Relaxed structures from a DFT study of these cases:
- an O vacancy with 2 N in place of 2 O beside it near the interface of amorphous Al2O3 on amorphous SiO2
- an O vacancy near the interface of amorphous Al2O3 on amorphous SiO2

They can include metastable forms and reference structures, such as a clean host or a free molecule. Learned potentials proposed many of the starting structures, and made any amorphous part.

A periodic cell (Al52N2O145Si35, charge -2), relaxed in r2SCAN:
234
Lattice="11 0 0 0 11 0 0 0 24.3453" pbc="T T T"
Al 2.33 8.502 0.03
Al 5.342 1.052 0.124
Al 2.441 2.936 0.097
O 2.828 6.375 0.223
O 0.959 2.003 0.294
Si 7.054 7.479 0.251
O 4.133 8.772 0.278
O 4.038 2.203 0.46
Si 8.817 5.218 0.456
O 2.346 10.371 0.516
Al 5.909 4.881 0.61
Al 0.815 0.258 0.679
Al 10.432 2.858 0.832
O 7.559 4.407 1.143
O 9.367 1.564 1.157
O 5.99 6.606 1.172
O 8.01 8.389 1.233
Al 9.76 7.816 1.263
Al 3.793 10.062 1.575
O 5.111 0.221 1.7
O 2.543 3.704 1.704
O 9.455 6.104 1.684
O 1.779 8.075 1.654
Al 2.302 6.404 1.957
O 5.34 4.154 2.073
Al 4.079 2.995 2.172
O 10.819 3.594 2.382
O 0.548 10.906 2.413
Al 8.433 1.349 2.575
O 10.408 8.611 2.616
O 7.443 10.896 2.813
O 1.086 5.576 2.881
Al 5.339 6.854 2.927
O 5.668 8.556 2.857
Al 1.168 9.233 2.876
Al 7.306 9.15 2.853
Al 7.049 4.176 3.042
Al 10.223 5.196 3.048
O 6.993 2.33 3.082
Al 1.441 3.752 3.143
O 2.97 9.931 3.1
O 3.605 6.492 3.197
Al 5.857 0.892 3.278
O 4.336 1.973 3.569
O 8.67 4.467 3.702
Al 0.243 0.906 3.837
O 9.567 1.504 3.923
O 1.542 2.07 3.852
O 6.237 5.662 3.913
O 8.223 8.35 4.068
O 2.793 4.085 4.284
O 10.142 6.304 4.408
Al 10.111 8.051 4.357
O 0.939 8.519 4.462
Al 3.758 10.247 4.631
O 5.439 10.8 4.653
Al 3.022 5.729 4.828
Al 3.071 2.329 4.907
O 0.145 10.963 5.329
Al 9.467 2.447 5.427
O 10.815 3.575 5.448
O 2.901 0.526 5.494
Al 9.132 5.225 5.473
O 3.504 8.739 5.465
Al 6.176 5.938 5.776
O 4.357 5.706 5.932
Al 7.846 8.203 5.853
Al 1.823 8.251 5.937
O 8.342 3.624 6.043
O 7.909 6.384 5.96
O 9.717 8.597 6.035
O 1.936 6.5 6.053
O 6.019 7.725 6.224
O 7.761 10.027 6.217
Al 6.266 10.943 6.264
Al 9.574 10.409 6.402
Al 1.498 0.125 6.483
O 3.449 2.959 6.537
O 6.418 1.593 6.554
O 9.462 1.244 6.695
O 6.128 4.513 6.924
Al 4.503 8.339 6.865
O 10.148 5.573 6.972
Al 7.088 3.054 7.098
Al 0.051 4.099 7.114
O 1.457 9.512 7.128
Al 4.404 4.389 7.303
O 5.224 9.925 7.352
O 1.231 1.465 7.584
O 1.653 4.355 7.689
Al 2.092 6.147 7.945
O 3.209 7.931 7.995
Al 2.537 2.781 8.124
Al 9.869 6.782 8.225
O 10.043 10.47 8.157
Al 10.502 1.303 8.251
O 10.193 3.114 8.366
O 3.681 5.54 8.601
O 8.542 7.994 8.617
O 4.518 3.164 8.707
N 0.639 7.223 8.682
Al 1.799 8.773 8.821
O 7.449 3.091 8.871
Al 5.872 9.765 8.966
O 8.666 5.63 9.098
Al 8.925 9.618 9.223
O 7.398 10.553 9.199
Al 8.985 3.911 9.393
Al 7.323 6.718 9.597
O 2.237 10.306 9.643
Al 5.915 3.452 9.71
O 5.996 8.159 9.681
O 2.038 2.665 9.807
O 5.074 0.02 9.93
O 6.034 5.239 9.945
O 10.861 1.039 10.109
Al 4.255 5.439 10.306
Al 0.71 6.554 10.549
Al 6.778 0.621 10.597
O 2.056 7.81 10.737
Al 3.589 10.51 10.68
Al 1.452 1.416 10.815
O 9.481 9.932 10.841
O 8.371 1.347 10.877
O 9.64 3.996 10.988
Al 1.667 4.198 10.971
O 5.978 2.323 11.143
Si 9.677 0.48 11.16
O 10.238 7.333 11.186
O 7.583 7.244 11.295
O 4.473 6.839 11.409
N 3.476 4.259 11.487
Al 5.872 8.085 11.563
O 4.102 9.168 11.701
O 2.77 0.61 11.833
Si 3.212 7.803 11.846
O 6.602 10.475 11.955
O 0.964 2.637 12.094
Si 9.004 7.243 12.181
O 1.054 5.53 12.324
O 7.531 3.974 12.443
Si 9.095 4.327 12.449
O 10.293 0.789 12.639
Si 6.404 2.899 12.667
O 9.14 5.838 12.983
Si 3.691 3.884 13.099
Si 10.876 2.193 13.242
O 2.617 7.434 13.297
O 6.068 8.076 13.292
Si 6.319 0.077 13.427
Si 3.256 0.84 13.42
O 5.273 3.728 13.447
O 8.72 8.35 13.352
O 6.872 1.604 13.519
O 9.837 3.373 13.523
Si 1.816 6.035 13.648
O 4.707 0.202 13.651
O 3.165 2.409 13.666
O 2.916 4.926 14.116
Si 7.313 8.564 14.155
O 2.232 0.03 14.383
O 7.074 10.156 14.517
O 0.4 1.829 14.726
O 0.754 6.362 14.827
Si 1.19 0.642 15.462
O 7.387 7.785 15.57
O 0.203 10.521 16.069
Si 0.057 6.541 16.248
O 9.786 5.559 16.501
O 10.526 8.056 16.474
O 2.021 1.27 16.691
Si 6.953 7.83 17.106
Si 10.762 9.467 17.21
O 5.477 7.18 17.306
O 1.146 6.196 17.388
O 7.042 9.401 17.61
O 8.196 1.186 17.65
O 1.627 3.631 17.735
O 3.151 8.059 17.798
Si 8.92 5.535 17.873
O 7.864 6.753 17.903
O 8.281 4.02 17.976
O 9.472 9.976 18.031
Si 1.898 2.084 18.058
Si 8.004 10.61 18.192
Si 1.887 5.117 18.309
O 3.472 5.497 18.264
Si 4.23 6.945 18.277
O 0.863 9.277 18.368
Si 8.074 2.537 18.61
Si 2.344 8.966 18.849
O 3.285 1.952 18.892
O 0.757 1.385 19.014
O 3.156 10.343 18.968
O 9.88 5.939 19.114
O 6.57 2.358 19.22
O 7.391 10.883 19.69
Si 3.433 0.65 19.85
O 1.239 5.147 19.808
O 4.658 7.201 19.835
O 9.111 2.42 19.874
Si 6.417 1.083 20.23
O 2.327 8.182 20.273
O 4.918 0.555 20.382
Si 10.791 5.613 20.407
Si 0.769 1.148 20.637
O 2.304 0.752 21.029
Si 3.624 7.569 21.043
O 10.68 0.096 21.17
O 9.856 4.574 21.221
O 0.333 2.53 21.342
Si 9.776 2.988 21.254
O 0.077 6.729 21.499
O 6.768 1.612 21.683
O 3.314 6.287 21.953
O 4.301 8.722 21.952
O 9.901 8.878 22.077
Si 9.967 10.428 22.488
O 8.988 2.481 22.566
Si 0.02 7.848 22.648
O 8.459 10.958 22.766
Si 7.795 1.429 22.906
O 1.515 8.404 22.883
O 2.454 4.113 23.209
Si 3.376 5.421 23.322
Si 5.02 9.219 23.288
O 5.146 10.791 23.314
O 6.405 8.391 23.468
O 4.915 4.969 23.587
O 10.797 10.57 23.842
O 7.964 6.309 23.895
O 10.5 7.437 24.117
O 6.907 1.736 24.212
O 9.917 4.249 24.232

A periodic cell (Al52N2O145Si35, charge -2), relaxed in r2SCAN:
234
Lattice="11 0 0 0 11 0 0 0 24.3453" pbc="T T T"
Al 5.471 0.927 0.13
Al 2.522 2.718 0.127
Al 2.214 8.751 0.123
O 0.965 1.916 0.283
Si 7.096 7.34 0.29
O 4.046 8.932 0.288
O 3.15 5.959 0.431
O 4.116 1.99 0.488
Si 8.891 5.135 0.485
Al 5.988 4.81 0.703
Al 0.342 0.298 0.928
Al 10.58 2.863 0.886
O 1.771 10.232 0.874
O 8.141 8.327 1.113
O 7.675 4.318 1.225
Al 9.893 7.734 1.153
O 9.683 1.426 1.308
O 6.146 6.499 1.325
O 5.356 0.123 1.726
O 9.605 6.033 1.676
O 1.97 7.909 1.654
O 2.612 3.429 1.774
Al 4.483 9.6 1.94
Al 2.551 6.323 2.023
O 5.443 3.931 2.076
Al 4.181 2.783 2.173
O 10.952 3.583 2.444
O 10.612 8.536 2.463
O 5.8 8.586 2.607
Al 8.618 1.245 2.673
Al 7.528 9.101 2.676
Al 1.386 9.345 2.664
O 0.442 10.939 2.724
O 7.641 10.807 2.829
O 1.333 5.511 3.043
O 7.164 2.22 3.107
Al 7.157 4.045 3.061
Al 10.345 5.159 3.087
O 3.222 9.842 3.127
Al 1.592 3.655 3.212
Al 5.991 0.838 3.315
O 3.787 6.538 3.334
Al 5.555 6.917 3.378
O 4.447 1.868 3.649
O 8.79 4.408 3.76
O 8.408 8.174 3.821
O 1.63 2.03 4.048
O 6.336 5.39 3.982
Al 0.302 0.91 4.14
O 9.587 1.393 4.117
Al 10.356 8.008 4.209
O 2.914 4.027 4.378
O 10.243 6.253 4.448
O 1.111 8.601 4.371
O 5.544 10.645 4.571
Al 3.841 10.194 4.745
Al 2.991 5.725 4.802
Al 3.188 2.296 5.017
O 6.013 7.636 5.116
Al 9.11 5.157 5.474
Al 8.014 8.1 5.545
O 3.012 0.466 5.643
Al 9.321 2.29 5.607
O 3.557 8.678 5.621
O 0.265 10.898 5.603
O 10.782 3.225 5.666
Al 6.19 5.773 5.79
O 4.344 5.687 5.908
Al 1.85 8.297 5.922
O 9.871 8.519 5.877
O 7.899 6.366 6.044
O 7.908 9.863 6.036
O 8.251 3.57 6.128
O 1.877 6.545 6.111
Al 6.45 10.825 6.136
O 6.492 1.507 6.289
Al 9.668 10.257 6.456
Al 4.979 8.064 6.565
Al 1.634 0.104 6.678
O 3.457 2.921 6.685
O 9.386 1.057 6.851
O 6.017 4.423 7.016
O 10.119 5.379 6.965
Al 6.93 2.935 7.134
O 5.489 9.721 7.084
Al 10.855 3.825 7.286
Al 4.279 4.488 7.361
O 1.709 9.439 7.396
O 1.492 4.189 7.737
O 1.228 1.382 7.801
Al 1.714 5.929 7.837
Al 2.495 2.799 8.278
O 10.044 10.248 8.258
Al 10.44 1.124 8.378
O 3.398 5.931 8.392
Al 9.733 6.347 8.37
O 10.016 2.906 8.585
O 8.621 7.751 8.761
O 7.15 2.59 8.858
O 4.113 3.525 8.938
N 0.446 6.569 8.946
Al 5.609 9.7 8.854
O 3.922 8.809 8.955
O 7.283 10.447 9.014
O 8.443 5.231 9.072
Al 4.608 7.079 9.061
Al 2.294 9.395 9.118
Al 8.773 9.489 9.262
O 5.037 0.343 9.409
Al 7.362 6.587 9.5
Al 8.616 3.429 9.637
O 6.135 8.138 9.79
Al 6.75 1.016 9.867
O 2.418 10.96 9.905
O 1.781 2.805 9.954
O 5.729 5.732 9.966
O 10.854 0.861 10.241
Al 4.791 4.167 10.445
O 8.365 1.5 10.586
Al 0.606 7.007 10.643
O 1.844 8.337 10.575
Al 1.531 1.27 10.79
Al 4.101 0.066 10.902
O 9.095 10.007 10.913
O 4.104 7.131 11.091
Si 9.512 0.516 11.165
O 9.303 3.93 11.187
O 6.03 3.255 11.335
Al 1.726 3.914 11.34
O 7.669 6.86 11.305
O 10.218 7.705 11.332
Al 5.871 7.324 11.417
O 5.885 0.412 11.609
N 3.459 4.161 11.726
Si 3.089 8.238 11.697
O 3.832 9.614 11.841
O 3.029 1.108 11.948
O 1.126 5.647 11.899
O 0.879 2.522 12.244
Si 8.99 7.259 12.226
O 9.917 0.895 12.691
Si 9.07 4.427 12.68
Si 6.379 3.372 12.91
O 9.497 5.937 12.991
O 2.351 7.663 13.027
O 5.911 8.011 12.987
Si 6.139 0.516 13.213
O 7.543 4.425 13.165
O 8.525 8.328 13.334
Si 10.715 2.144 13.356
Si 3.625 4.018 13.377
Si 1.684 6.237 13.409
O 6.868 1.932 13.498
Si 3.225 1.119 13.582
O 9.915 3.483 13.687
O 5.179 4.007 13.809
O 4.686 0.571 13.936
Si 7.045 8.685 13.888
O 6.956 10.309 13.887
O 3.017 2.643 14.067
O 2.723 5.201 14.075
O 2.159 0.134 14.307
O 0.552 6.511 14.521
O 0.16 1.647 14.824
O 6.928 8.1 15.384
Si 1.134 0.56 15.488
Si 0.014 6.508 16.04
O 0.335 10.314 16.101
O 9.798 5.471 16.333
O 10.443 7.968 16.449
O 1.963 1.217 16.693
O 1.228 6.105 17.021
Si 6.845 7.947 16.968
Si 10.751 9.337 17.242
O 5.44 7.258 17.377
O 7.87 6.816 17.504
O 7.04 9.48 17.544
O 8.209 1.224 17.562
O 1.652 3.595 17.654
Si 8.884 5.576 17.677
O 8.227 4.074 17.871
O 3.122 8.08 17.919
Si 1.904 2.063 18.044
O 9.478 9.992 17.973
Si 1.877 5.123 18.115
Si 8.025 10.66 18.133
O 3.459 5.499 18.166
Si 4.202 6.942 18.331
Si 8.053 2.582 18.512
O 0.747 9.031 18.47
O 3.323 1.91 18.811
O 9.793 6.067 18.934
Si 2.247 8.889 18.997
O 0.795 1.424 19.072
O 6.552 2.372 19.122
O 2.892 10.342 19.143
O 1.148 5.255 19.565
O 7.442 10.94 19.634
O 9.107 2.476 19.76
Si 3.417 0.673 19.86
O 4.625 7.063 19.901
Si 6.402 1.099 20.138
O 4.941 0.452 20.22
Si 10.726 5.718 20.222
O 2.321 8.059 20.383
Si 0.834 1.273 20.712
O 9.787 4.676 21.034
O 2.399 0.996 21.101
Si 9.727 3.089 21.144
Si 3.625 7.438 21.143
O 10.863 0.152 21.31
O 0.284 2.661 21.309
O 0.095 6.784 21.343
O 6.651 1.665 21.604
O 4.306 8.649 21.977
O 9.968 8.902 22.008
O 3.38 6.175 22.098
O 8.887 2.595 22.425
O 8.449 0.026 22.496
Si 9.959 10.439 22.482
Si 0.066 7.836 22.565
Si 7.761 1.468 22.751
O 1.552 8.376 22.929
O 2.672 3.883 23.228
Si 5.028 9.161 23.3
O 5.312 10.711 23.263
Si 3.578 5.203 23.406
O 5.159 4.821 23.56
O 6.329 8.229 23.561
O 8.013 6.188 23.915
O 10.512 7.297 23.976
O 10.511 10.501 23.966
O 7.016 1.667 24.161
O 9.971 4.15 24.243

A periodic cell (Al52N2O145Si35, charge -1, net moment 1 μB), relaxed in r2SCAN:
234
Lattice="11 0 0 0 11 0 0 0 24.3453" pbc="T T T"
Al 5.491 0.93 0.125
Al 2.556 2.742 0.135
Al 2.22 8.771 0.094
O 1.003 1.946 0.303
Si 7.123 7.333 0.262
O 4.052 8.94 0.268
Si 8.911 5.133 0.445
O 3.238 5.967 0.431
O 4.123 1.973 0.495
Al 6.029 4.783 0.665
Al 0.365 0.336 0.932
Al 10.654 2.923 0.918
O 1.764 10.236 0.863
Al 9.926 7.731 1.112
O 8.18 8.327 1.06
O 7.713 4.292 1.195
O 6.207 6.475 1.329
O 9.739 1.507 1.365
O 1.963 7.905 1.614
O 5.392 0.118 1.72
O 9.577 6.041 1.67
O 2.645 3.433 1.802
Al 4.52 9.592 1.914
O 5.48 3.881 2.029
Al 2.674 6.384 2.014
Al 4.202 2.753 2.181
O 0.062 3.741 2.443
O 10.609 8.558 2.429
O 5.874 8.604 2.546
Al 7.6 9.099 2.628
Al 1.391 9.351 2.626
Al 8.646 1.252 2.687
O 0.5 10.978 2.732
O 7.696 10.796 2.838
Al 7.128 3.989 3.014
O 7.167 2.183 3.13
Al 10.165 5.114 3.09
O 3.237 9.84 3.081
O 1.638 5.601 3.243
Al 6.011 0.793 3.311
Al 1.693 3.758 3.268
O 3.922 6.636 3.283
Al 5.669 6.92 3.266
O 4.456 1.819 3.651
O 8.731 4.335 3.771
O 8.433 8.12 3.778
O 6.33 5.35 3.915
Al 0.336 0.935 4.147
O 9.622 1.42 4.13
O 1.603 2.149 4.153
Al 10.363 7.97 4.166
O 1.099 8.59 4.325
O 3.128 4.038 4.397
O 10.258 6.195 4.433
O 5.541 10.594 4.562
Al 2.993 5.791 4.684
Al 3.817 10.213 4.698
Al 3.23 2.312 5.035
O 6.092 7.628 5.058
Al 9.159 5.054 5.526
Al 8.018 8.047 5.502
O 3.019 0.478 5.64
Al 9.279 2.283 5.617
O 3.489 8.696 5.56
O 0.284 10.889 5.593
O 10.617 3.404 5.676
Al 6.228 5.696 5.673
O 9.892 8.485 5.843
O 4.369 5.987 5.926
Al 1.783 8.303 5.897
O 7.901 6.296 6.006
O 7.923 9.817 6.01
O 8.15 3.507 6.143
O 1.857 6.555 6.107
Al 6.424 10.706 6.139
Al 4.864 7.909 6.349
O 6.399 1.382 6.387
Al 9.675 10.223 6.431
Al 1.641 0.105 6.679
O 3.402 2.96 6.705
O 9.403 1.035 6.834
O 5.903 4.362 6.872
O 5.505 9.488 7.037
Al 6.824 2.871 7.126
O 10.064 5.397 7.053
Al 10.791 3.836 7.354
Al 4.228 4.512 7.389
O 1.691 9.435 7.388
O 1.202 1.381 7.796
O 1.435 4.197 7.779
Al 1.657 5.945 7.81
O 10.011 10.211 8.247
Al 2.451 2.8 8.288
Al 10.415 1.093 8.381
O 3.369 5.948 8.358
Al 9.695 6.344 8.457
O 9.962 2.869 8.611
O 8.539 7.706 8.802
Al 5.561 9.616 8.793
O 7.051 2.576 8.863
O 4.07 3.517 8.943
O 3.877 8.678 8.898
N 0.433 6.608 8.956
O 7.236 10.381 8.963
Al 2.266 9.328 9.106
O 8.43 5.195 9.172
Al 8.74 9.454 9.247
Al 4.507 6.997 9.26
O 4.995 0.244 9.366
Al 7.308 6.51 9.582
Al 8.549 3.358 9.689
Al 6.717 0.949 9.803
O 5.678 5.644 9.75
O 6.073 8.095 9.777
O 2.396 10.889 9.907
O 1.761 2.759 9.965
O 10.837 0.809 10.24
Al 4.791 4.142 10.435
O 8.346 1.466 10.497
O 1.866 8.272 10.606
Al 0.58 6.98 10.667
Al 1.513 1.219 10.795
Al 4.087 0.032 10.883
O 9.026 9.996 10.903
Si 9.476 0.5 11.148
O 4.173 7.083 11.17
O 9.236 3.843 11.251
O 10.157 7.691 11.28
O 6.089 3.389 11.361
Al 1.715 3.868 11.354
O 7.57 6.895 11.374
Al 5.89 7.614 11.52
O 5.883 0.447 11.564
N 3.451 4.129 11.717
Si 3.091 8.188 11.73
O 3.909 9.532 11.774
O 1.11 5.632 11.904
O 3.01 1.033 11.95
O 0.874 2.472 12.245
Si 8.966 7.262 12.238
O 9.844 0.92 12.668
Si 9.07 4.408 12.729
Si 6.378 3.459 12.949
O 9.506 5.932 12.948
O 2.368 7.623 13.059
O 5.926 8.209 13.097
Si 6.163 0.558 13.18
O 7.57 4.453 13.292
O 8.562 8.347 13.348
Si 10.7 2.122 13.358
Si 3.615 4.003 13.375
Si 1.65 6.208 13.431
O 6.822 1.993 13.488
Si 3.242 1.07 13.587
O 9.97 3.496 13.716
O 5.16 4.089 13.82
O 4.707 0.498 13.891
O 7.088 10.429 13.86
Si 7.134 8.809 13.959
O 3.066 2.6 14.051
O 2.662 5.142 14.076
O 2.186 0.102 14.339
O 0.516 6.525 14.521
O 0.15 1.58 14.8
O 7.037 8.232 15.446
Si 1.142 0.537 15.507
Si 10.984 6.518 16.051
O 0.354 10.295 16.129
O 9.758 5.49 16.323
O 10.42 7.977 16.468
O 1.947 1.239 16.698
O 1.21 6.105 17.006
Si 6.855 7.995 17.018
O 5.426 7.303 17.325
Si 10.742 9.336 17.273
O 7.851 6.835 17.545
O 8.201 1.243 17.596
O 7.02 9.507 17.642
O 1.653 3.609 17.66
Si 8.861 5.586 17.683
O 8.199 4.091 17.873
O 3.112 8.104 17.908
O 9.473 10.012 17.99
Si 1.898 2.077 18.058
Si 1.882 5.139 18.105
O 3.463 5.524 18.128
Si 8.027 10.689 18.189
Si 4.202 6.968 18.298
Si 8.039 2.607 18.536
O 0.731 9.018 18.502
O 3.321 1.917 18.814
O 9.8 6.059 18.921
Si 2.243 8.898 19.004
O 0.789 1.445 19.09
O 6.542 2.397 19.153
O 2.873 10.357 19.153
O 1.169 5.286 19.561
O 7.465 10.986 19.694
O 9.105 2.524 19.775
Si 3.414 0.685 19.867
O 4.646 7.076 19.866
O 4.939 0.457 20.226
Si 6.392 1.127 20.172
Si 10.742 5.745 20.206
O 2.343 8.058 20.381
Si 0.833 1.279 20.73
O 2.403 1.015 21.112
O 9.832 4.712 21.057
Si 3.658 7.445 21.118
Si 9.728 3.127 21.16
O 10.884 0.135 21.327
O 0.268 2.652 21.347
O 0.088 6.857 21.288
O 6.614 1.698 21.641
O 4.325 8.664 21.954
O 3.418 6.192 22.09
O 9.922 8.921 22.075
O 8.851 2.675 22.434
O 8.459 0.092 22.497
Si 0.056 7.854 22.55
Si 9.954 10.47 22.506
Si 7.755 1.521 22.762
O 1.533 8.415 22.912
O 2.706 3.905 23.238
Si 5.044 9.162 23.281
O 5.352 10.706 23.266
Si 3.628 5.216 23.39
O 5.208 4.821 23.524
O 6.324 8.204 23.55
O 8.02 6.17 23.879
O 10.538 7.241 23.951
O 10.486 10.552 23.999
O 7.028 1.695 24.187
O 10.03 4.173 24.243

A periodic cell (Al52N2O145Si35), relaxed in r2SCAN:
234
Lattice="11 0 0 0 11 0 0 0 24.3453" pbc="T T T"
Al 2.216 8.82 0.046
Al 5.506 0.975 0.093
Al 2.562 2.793 0.144
Si 7.14 7.333 0.229
O 4.042 9.007 0.202
O 1.018 1.992 0.327
Si 8.932 5.146 0.425
O 4.106 1.978 0.468
O 3.353 5.98 0.466
Al 6.069 4.749 0.643
O 1.737 10.265 0.838
Al 0.363 0.385 0.932
Al 10.687 2.975 0.949
O 8.212 8.344 0.99
Al 9.954 7.748 1.06
O 7.754 4.288 1.199
O 6.262 6.454 1.329
O 9.761 1.567 1.4
O 2.02 7.944 1.577
O 5.403 0.193 1.712
O 9.569 6.072 1.658
O 2.681 3.442 1.846
Al 4.537 9.647 1.836
O 5.512 3.831 2.003
Al 2.75 6.447 2.012
Al 4.223 2.706 2.163
O 10.661 8.583 2.363
O 5.911 8.653 2.385
O 0.102 3.823 2.465
Al 7.636 9.127 2.55
Al 1.406 9.39 2.57
O 0.537 0.032 2.742
Al 8.665 1.275 2.703
O 7.71 10.817 2.832
Al 7.131 3.984 2.994
O 3.248 9.928 2.995
Al 10.118 5.14 3.079
O 7.184 2.19 3.184
Al 5.751 6.955 3.156
Al 6.042 0.794 3.31
Al 1.741 3.842 3.297
O 1.755 5.667 3.274
O 3.998 6.724 3.287
O 4.438 1.813 3.68
O 8.517 8.15 3.681
O 8.713 4.357 3.788
O 6.307 5.344 3.884
O 9.639 1.45 4.146
Al 10.395 7.993 4.107
Al 0.359 0.989 4.155
O 1.595 2.25 4.207
O 1.115 8.61 4.285
O 10.273 6.209 4.427
O 3.194 4.114 4.508
Al 3.772 10.398 4.589
O 5.532 10.619 4.579
Al 3.078 5.874 4.683
O 6.226 7.821 4.793
Al 3.22 2.375 5.085
Al 8.039 8.073 5.391
Al 9.16 5.071 5.527
O 3.464 8.869 5.451
O 2.986 0.557 5.649
Al 9.249 2.297 5.626
Al 6.23 5.583 5.633
O 0.288 10.914 5.591
O 10.542 3.463 5.715
O 9.9 8.496 5.793
O 4.565 6.301 5.921
Al 4.911 8.058 5.912
Al 1.802 8.351 5.859
O 7.831 6.318 5.976
O 7.941 9.835 5.954
O 8.069 3.493 6.135
O 1.963 6.603 6.107
Al 6.423 10.652 6.155
Al 9.678 10.228 6.403
O 6.321 1.302 6.516
Al 1.63 0.115 6.692
O 9.382 1.042 6.837
O 3.353 2.935 6.801
O 5.802 4.296 6.838
O 5.6 9.269 7.016
Al 6.791 2.82 7.149
O 10.001 5.423 7.084
Al 10.724 3.856 7.403
O 1.706 9.439 7.373
Al 4.238 4.319 7.604
O 1.159 1.357 7.831
O 1.38 4.183 7.821
Al 1.683 5.926 7.78
O 9.982 10.191 8.23
Al 2.347 2.744 8.342
O 3.414 5.831 8.329
Al 10.37 1.071 8.399
Al 9.7 6.349 8.513
O 9.917 2.852 8.641
O 8.504 7.664 8.829
O 3.847 8.518 8.841
Al 5.537 9.498 8.772
O 6.99 2.565 8.896
N 0.473 6.626 8.936
O 7.202 10.294 8.951
O 4.043 3.351 9.078
Al 2.263 9.257 9.092
O 8.446 5.161 9.238
Al 8.732 9.413 9.239
O 4.962 0.116 9.332
Al 4.423 6.879 9.383
Al 7.296 6.441 9.64
Al 8.509 3.31 9.746
O 5.648 5.542 9.665
O 6.02 7.973 9.742
Al 6.685 0.876 9.771
O 2.38 10.817 9.913
O 1.7 2.714 10.014
O 10.814 0.757 10.254
O 8.323 1.399 10.449
Al 4.791 4.062 10.519
O 1.883 8.219 10.637
Al 0.584 6.934 10.672
Al 1.484 1.151 10.828
O 9 9.947 10.9
Al 4.071 10.981 10.87
Si 9.446 0.454 11.153
O 4.179 6.987 11.226
O 10.119 7.616 11.227
O 9.169 3.757 11.323
O 6.14 3.461 11.442
Al 1.696 3.803 11.417
O 7.519 6.873 11.403
O 5.851 0.475 11.526
Al 5.87 7.664 11.552
O 4.001 9.426 11.697
N 3.437 4.064 11.766
Si 3.098 8.127 11.761
O 1.111 5.6 11.916
O 2.981 0.935 11.969
Si 8.952 7.22 12.236
O 0.867 2.393 12.287
O 9.782 0.903 12.668
Si 9.061 4.359 12.794
O 9.5 5.891 12.931
Si 6.375 3.479 13.041
O 2.388 7.581 13.094
O 5.935 8.211 13.137
Si 6.15 0.544 13.155
O 8.579 8.321 13.335
Si 10.675 2.063 13.388
Si 3.602 3.962 13.429
O 7.593 4.417 13.439
O 6.758 1.981 13.524
Si 1.629 6.176 13.46
Si 3.237 1.001 13.608
O 10.008 3.469 13.753
O 7.131 10.433 13.776
O 4.699 0.393 13.86
O 5.14 4.118 13.878
Si 7.168 8.819 13.965
O 3.101 2.533 14.073
O 2.606 5.078 14.106
O 2.183 0.054 14.38
O 0.484 6.534 14.515
O 0.108 1.485 14.812
Si 1.137 0.498 15.549
O 7.09 8.292 15.463
Si 10.957 6.517 16.055
O 0.385 10.252 16.192
O 9.731 5.486 16.3
O 10.387 7.968 16.486
O 1.928 1.262 16.705
O 1.201 6.104 16.982
Si 6.859 8.015 17.027
O 5.415 7.335 17.282
Si 10.73 9.307 17.321
O 7.831 6.832 17.544
O 8.206 1.242 17.614
O 1.649 3.625 17.672
Si 8.838 5.579 17.666
O 7.016 9.514 17.677
O 8.171 4.089 17.851
O 3.11 8.129 17.91
O 9.47 10.008 18.028
Si 1.885 2.093 18.072
Si 1.886 5.16 18.093
O 3.466 5.546 18.093
Si 8.027 10.694 18.221
Si 4.207 6.989 18.273
Si 8.026 2.615 18.538
O 0.709 8.958 18.548
O 3.311 1.92 18.818
O 9.797 6.042 18.889
Si 2.234 8.893 19.022
O 0.774 1.468 19.106
O 6.527 2.399 19.148
O 2.824 10.37 19.171
O 1.187 5.339 19.552
O 7.46 0.002 19.723
O 9.094 2.57 19.777
O 4.674 7.076 19.838
Si 3.397 0.691 19.876
O 4.924 0.453 20.226
Si 6.372 1.138 20.177
Si 10.748 5.787 20.177
O 2.372 8.046 20.388
Si 0.821 1.286 20.745
O 2.396 1.04 21.124
O 9.88 4.754 21.063
Si 3.708 7.464 21.098
Si 9.721 3.174 21.158
O 0.052 6.952 21.216
O 10.897 0.117 21.338
O 0.236 2.642 21.381
O 6.577 1.733 21.643
O 4.363 8.719 21.896
O 3.485 6.246 22.12
O 9.857 8.952 22.138
O 8.799 2.783 22.423
O 8.466 0.184 22.49
Si 0.028 7.887 22.521
Si 9.935 10.511 22.523
Si 7.739 1.601 22.748
O 1.498 8.471 22.882
Si 5.072 9.186 23.237
O 2.711 3.97 23.264
O 5.441 10.716 23.267
Si 3.682 5.246 23.399
O 5.251 4.802 23.504
O 6.302 8.169 23.527
O 8.022 6.156 23.854
O 10.559 7.206 23.913
O 10.451 10.61 24.023
O 7.022 1.779 24.182
O 10.07 4.198 24.248
